Simulation summary

alpha-aluminium oxide in R-3c, defect pair of a H interstitial and O-site F (H_i–F_O), total spin moment of 0 μB in the +2 charge state and 1 μB in the +1 charge state, with a metastable structure in the +2 charge state | r2SCAN (remark: one charge is never the lowest (negative U); the pair isn't bound at some charges; from an extrapolated curve; such values missed their lab check) | structural relaxation energy of the q = +1 state from the atomic positions of the q = +2 state 4.35 eV
HfO2 (hafnium dioxide) in Pca21, O-site C (CO), O site type: 4 × Hf at mean 2.18 Å, spin polarization 1 μB at q = +5 and 0 μB at q = +4 | HISS (remark: it has rearranged away from the named sites; one charge is never the lowest (negative U); an unsure charge correction; a lower structure may be missing; such values missed their lab check) | structural relaxation energy of the q = +5 state from the atomic positions of the q = +4 state 1.71 eV | Huang–Rhys factor for lattice relaxation after the charge-state change +4 → +5, evaluated in charge state +5 37 | ħω_eff, charge state q = +5, along the +5/+4 configuration coordinate 42 meV | structural relaxation energy of the q = +4 state from the atomic positions of the q = +5 state 1.79 eV | Huang–Rhys factor for lattice relaxation after the charge-state change +5 → +4, evaluated in charge state +4 36 | ħω_eff, charge state q = +4, along the +5/+4 configuration coordinate 47 meV
3C-carborundum, Si-site Co (CoSi), net spin moment: 4 μB for charge -1, 3 μB for charge -2 | HISS (remark: the spin is unsure; such values missed their lab check) | structural relaxation energy of the q = -1 state from the atomic positions of the q = -2 state 0.29 eV | Huang–Rhys factor for lattice relaxation after the charge-state change -2 → -1, evaluated in charge state -1 3.2 | ħω_eff, charge state q = -1, along the -1/-2 configuration coordinate 84 meV | structural relaxation energy of the q = -2 state from the atomic positions of the q = -1 state 0.29 eV | Huang–Rhys factor for lattice relaxation after the charge-state change -1 → -2, evaluated in charge state -2 3.2 | ħω_eff, charge state q = -2, along the -1/-2 configuration coordinate 84 meV